Simulation summary

formula  symmetry  case  functional  result
Mg8Mn3O11  R-3m  temperature: 300, mass of: Mn, mass: 24.3  Boltzmann equation in r2SCAN+U, with Mn's mass set to 24.3  mean relative phonon linewidth at 300 K (BTE, r2SCAN+U, one element's mass changed) 1.08 %; τ_4ph⁻¹/τ_tot⁻¹ of heat-carrying modes (300 K, BTE, r²SCAN+U, modified mass for one element) 13.3 %; phonon mean free path at 50% cumulative lattice thermal conductivity at 300 K (BTE, r2SCAN+U, one element's mass changed) 17.1 nm
Mg2VO3  P-3m1  temperature: 300, mass of: Mg, mass: 40.1  Boltzmann equation in r2SCAN+U, with Mg's mass set to 40.1  mean relative phonon linewidth at 300 K (BTE, r2SCAN+U, one element's mass changed) 0.89 %; coherence fraction κ_C/κ_L at 300 K (r2SCAN+U, BTE, one element's mass changed) 0.97 %; τ_4ph⁻¹/τ_tot⁻¹ of heat-carrying modes (300 K, BTE, r²SCAN+U, modified mass for one element) 4.6 %; phonon mean free path at 50% cumulative lattice thermal conductivity at 300 K (BTE, r2SCAN+U, one element's mass changed) 46.3 nm
Ni34Tc3O40  I4/mmm  temperature: 300, mass of: Tc, mass: 186.2  Boltzmann equation in r2SCAN+U, with Tc's mass set to 186.2  mean relative phonon linewidth at 300 K (BTE, r2SCAN+U, one element's mass changed) 1.68 %; τ_4ph⁻¹/τ_tot⁻¹ of heat-carrying modes (300 K, BTE, r²SCAN+U, modified mass for one element) 4.9 %; phonon mean free path at 50% cumulative lattice thermal conductivity at 300 K (BTE, r2SCAN+U, one element's mass changed) 282.4 nm
FeSbO4 (ferric antimonate)  I4_1md  temperature: 300, mass of: Sb, mass: 192.2  Boltzmann equation in r2SCAN+U, with Sb's mass set to 192.2  mean relative phonon linewidth at 300 K (BTE, r2SCAN+U, one element's mass changed) 1.13 %; coherence fraction κ_C/κ_L at 300 K (r2SCAN+U, BTE, one element's mass changed) 2.14 %; τ_4ph⁻¹/τ_tot⁻¹ of heat-carrying modes (300 K, BTE, r²SCAN+U, modified mass for one element) 2.5 %; phonon mean free path at 50% cumulative lattice thermal conductivity at 300 K (BTE, r2SCAN+U, one element's mass changed) 92.8 nm
Li4Mn3O8  C2/m  temperature: 300, mass of: Li, mass: 1.5  Boltzmann equation in r2SCAN+U, with Li's mass set to 1.5  mean relative phonon linewidth at 300 K (BTE, r2SCAN+U, one element's mass changed) 2.76 %; coherence fraction κ_C/κ_L at 300 K (r2SCAN+U, BTE, one element's mass changed) 5.19 %; τ_4ph⁻¹/τ_tot⁻¹ of heat-carrying modes (300 K, BTE, r²SCAN+U, modified mass for one element) 10.9 %; phonon mean free path at 50% cumulative lattice thermal conductivity at 300 K (BTE, r2SCAN+U, one element's mass changed) 28.4 nm
Ba2Cu7(AsO4)6  P-1  temperature: 300, grain: 50, mass of: Ba, mass: 300.0  Boltzmann equation in r2SCAN+U, with Ba's mass set to 300  mean relative phonon linewidth at 300 K (BTE, r2SCAN+U, one element's mass changed) 2.80 %; coherence fraction κ_C/κ_L at 300 K (r2SCAN+U, BTE, one element's mass changed) 23.94 %; τ_4ph⁻¹/τ_tot⁻¹ of heat-carrying modes (300 K, BTE, r²SCAN+U, modified mass for one element) 16.0 %; phonon mean free path at 50% cumulative lattice thermal conductivity at 300 K (BTE, r2SCAN+U, one element's mass changed) 31.7 nm
CaLaMnNbO6  Pc  temperature: 300, mass of: La, mass: 40.0  Boltzmann equation in r2SCAN+U, with La's mass set to 40  mean relative phonon linewidth at 300 K (BTE, r2SCAN+U, one element's mass changed) 3.66 %; coherence fraction κ_C/κ_L at 300 K (r2SCAN+U, BTE, one element's mass changed) 25.48 %; τ_4ph⁻¹/τ_tot⁻¹ of heat-carrying modes (300 K, BTE, r²SCAN+U, modified mass for one element) 13.6 %; phonon mean free path at 50% cumulative lattice thermal conductivity at 300 K (BTE, r2SCAN+U, one element's mass changed) 23.6 nm
CoGa2O4  Fd-3m  temperature: 300, mass of: Ga, mass: 52.0  Boltzmann equation in r2SCAN+U, with Ga's mass set to 52  mean relative phonon linewidth at 300 K (BTE, r2SCAN+U, one element's mass changed) 1.44 %; coherence fraction κ_C/κ_L at 300 K (r2SCAN+U, BTE, one element's mass changed) 3.76 %; τ_4ph⁻¹/τ_tot⁻¹ of heat-carrying modes (300 K, BTE, r²SCAN+U, modified mass for one element) 3.3 %; phonon mean free path at 50% cumulative lattice thermal conductivity at 300 K (BTE, r2SCAN+U, one element's mass changed) 136.0 nm
mullite-type Bi2Fe4O9  -  temperature: 300, grain: 50, mass of: Bi, mass: 55.9  Boltzmann equation in r2SCAN+U, with Bi's mass set to 55.9  mean relative phonon linewidth at 300 K (BTE, r2SCAN+U, one element's mass changed) 2.77 %; coherence fraction κ_C/κ_L at 300 K (r2SCAN+U, BTE, one element's mass changed) 14.31 %; τ_4ph⁻¹/τ_tot⁻¹ of heat-carrying modes (300 K, BTE, r²SCAN+U, modified mass for one element) 13.2 %; phonon mean free path at 50% cumulative lattice thermal conductivity at 300 K (BTE, r2SCAN+U, one element's mass changed) 54.4 nm
LaBiMn4O12  P-31m  temperature: 300, mass of: La, mass: 209.0  Boltzmann equation in r2SCAN+U, with La's mass set to 209  mean relative phonon linewidth at 300 K (BTE, r2SCAN+U, one element's mass changed) 0.91 %; coherence fraction κ_C/κ_L at 300 K (r2SCAN+U, BTE, one element's mass changed) 4.19 %; τ_4ph⁻¹/τ_tot⁻¹ of heat-carrying modes (300 K, BTE, r²SCAN+U, modified mass for one element) 4.7 %; phonon mean free path at 50% cumulative lattice thermal conductivity at 300 K (BTE, r2SCAN+U, one element's mass changed) 32.6 nm